hexagonal GaN, boron–magnesium defect pair (B_Ga–Mg_Ga), charge 0, spin 1/2, about C1 symmetry, nucleus: Ga with 4 N at 1.93 to 1.96 Å, 3.5 Å from the atom with the most spin; DD-PBE0 on HSE06 geometries; nuclear quadrupole coupling constant (NQCC) of gallium-69 3.82 MHz; net unpaired spin inside the atomic Voronoi polyhedron -0.002 electrons
beta-Ga2O3 in C2/m, Mo on Ga's site, charge +2, spin 1/2, on the Ga site with 6 O at a mean 2.00 Å, about Cs symmetry, nucleus: Ga with 4 O at 1.81 to 1.94 Å, 3.38 Å from the atom with the most spin; DD-PBE0 on HSE06 geometries; nuclear quadrupole coupling constant (NQCC) of gallium-69 33.5 MHz; net unpaired spin inside the atomic Voronoi polyhedron 0.000 electrons